First-principles data

1. La4NiIr (space group C2/m), 193Ir Mössbauer spectrum: r2SCAN meta-GGA δ(Ir) relative to metallic Ir 3.75 mm/s, Mössbauer quadrupole splitting of iridium -1.39 mm/s, principal EFG component Vzz at the Ir site -8.86 ×10²¹ V/m², asymmetry parameter of the electric field gradient at Ir 0.34
2. rhombohedral MgPt₆Zn₈ (space group R-3): r2SCAN meta-GGA principal EFG component Vzz at the Pt site -4.97 ×10²¹ V/m², asymmetry parameter of the electric field gradient at Pt 0.93
3. monoclinic HfO2 (space group P21/c), Ba on Hf's site next to C on O's site: r2SCAN meta-GGA (remark: the host may rearrange around Ba_Hf–C_O(+6); Ba_Hf–C_O(+6) may not be converged; the host may rearrange around Ba_Hf–C_O(+4); Ba_Hf–C_O(+4) may not be converged) trap level Et − Ev (+6/+4) -0.39 eV
4. MgGa4O7 (space group C2/c), interstitial Ga, in the growth that favours it most: r2SCAN with HSE06 band edges (remark: further charges may be stable) ΔHf (EF = E_VBM + Eg/2) -1.12 eV
5. MgTi2Ir5B2 (space group P4/mbm): r2SCAN meta-GGA asymmetry parameter of the electric field gradient at B 0.56
6. tetragonal Cu₃Pd₁₂Rh (space group P4/mmm): r2SCAN+SOC Rh orbital magnetic moment (spin quantization axis along c) 0.102 μ_B, m_orb(Rh) for M ∥ a 0.118 μ_B
7. tetragonal Au₄Cu₄In (space group I4/m), 197Au Mössbauer spectroscopy: r2SCAN meta-GGA Mössbauer quadrupole splitting of gold -0.55 mm/s, principal EFG component Vzz at the Au site -4.82 ×10²¹ V/m², asymmetry parameter of the electric field gradient at Au 0.73
8. trigonal BiCsHIn (space group P3m1): r2SCAN+rVV10 shifted to the HSE06 gap direct-transition absorption onset at α = 10 × 10⁴ cm⁻¹ 1.37 eV
9. orthorhombic Cu₃La₄Ni (space group Pmm2): r2SCAN meta-GGA saturation magnetisation μ_0M_s 0.003 T, spin polarisation P(EF) 0.0 %
10. orthorhombic IrLa (space group Cmcm): r2SCAN meta-GGA absolute value of eQV_zz/h at the iridium nucleus 368 MHz, highest ν_NQR(Ir) 185 MHz
11. orthorhombic Se₃SrTe (space group Pnma), V(Te) center: HSE06 hybrid DFT trap level Et − Ev (+2/0) 0.13 eV, trap depth Ec − Et (+2/0) 0.21 eV
12. monoclinic PbTiO₃ (lead titanate) (space group C2/c), Pbᵢ center, growth conditions most conducive to defect formation: r2SCAN with HSE06 band edges (remark: further charges may be stable) ΔHf (EF = E_VBM + Eg/2) 0.52 eV
13. Zn(V₀.₁₂₅Al₀.₈₇₅)₂O₄ (space group I4₁/amd), randomly substituted solid solution: r2SCAN+U mean atomic volume 9.6 Å³/atom
14. hexagonal Mg₃MnN₃ (space group P6₃/mmc): r2SCAN+SOC magnetocrystalline anisotropy K -0.41 MJ/m³, anisotropy energy E_ani -0.22 meV per magnetic atom
15. LaSbSe (space group P4/nmm): r2SCAN+rVV10 hull distance 0.0 meV per atom
16. monoclinic As₂BaInO₈ (space group C2/m): HSE06 hybrid DFT maximum absolute local magnetic moment on O (atomic-sphere integration) 0.41 μ_B
17. hexagonal ZnS (zinc sulfide) (space group P6₃mc), p-type carriers: HSE06+SOC thermopower S with 1e+18 carriers/cm³ at 300 K 542 uV/K, thermopower S with 1e+19 carriers/cm³ at 300 K 347 uV/K, thermopower S with 1e+20 carriers/cm³ at 300 K 177 uV/K, thermopower S with 1e+21 carriers/cm³ at 300 K 64 uV/K
18. monoclinic gallium oxide, Gd(Ga) center, 4i site at (0.34, 0, 0.19), under the growth conditions most favorable for the defect: r2SCAN with HSE06 band edges ΔHf (EF = E_VBM + Eg/2) 1.71 eV
19. tavorite-type lithium vanadium fluorophosphate: r2SCAN+SOC magnetocrystalline anisotropy K 0.025 MJ/m³, anisotropy energy E_ani 0.013 meV per magnetic atom
20. cubic BaFeH₆Rb (space group F-43m): r2SCAN meta-GGA energy separation between the spin-up and spin-down valence band maxima 0.78 eV, width of the fully spin-polarized energy window above the CBM 0.27 eV
21. Na4Ce3MnSe8 (space group R-3m): HSE06 hybrid DFT calculated E_gap 0.98 eV
22. orthorhombic CuGeNiS₄ (space group Imma): r2SCAN+SOC Cu orbital magnetic moment (spin quantization axis along c) 0.007 μ_B, Ni orbital magnetic moment (spin quantization axis along c) 0.055 μ_B
23. Y2FeGaC (space group P4/mmm): r2SCAN+SOC m_orb(Fe) for M ∥ b 0.031 μ_B
24. monoclinic Au₂La₆NO (space group P2₁/c): r2SCAN+rVV10 principal EFG component Vzz at the Au site 11.4 ×10²¹ V/m², asymmetry parameter of the electric field gradient at Au 0.40, absolute value of eQV_zz/h at the gold nucleus 150 MHz, highest ν_NQR(Au) 77.1 MHz